{"compound": "Ca1 F6 Mg1 Rb2", "space_group": "Fm-3m, no. 225", "system": "+1% strain applied along the [001] axis", "method": "DFT-PBE", "average volume per atom [A^3/atom]": 16.1}
{"compound": "Ba4 Mg1 O15 Zr5", "space_group": "Cmmm, no. 65", "method": "r2SCAN+rVV10", "average volume per atom [A^3/atom]": 14.5}
{"compound": "Cd3 S1 Se2", "space_group": "R3, no. 146", "system": "(0001) biaxial strain, ε = +3%", "method": "DFT-r2SCAN", "average volume per atom [A^3/atom]": 28.6}
{"compound": "C2 Pb1 Si2 Sn1", "space_group": "P3m1, no. 156", "method": "rev-vdW-DF2", "average volume per atom [A^3/atom]": 16.9}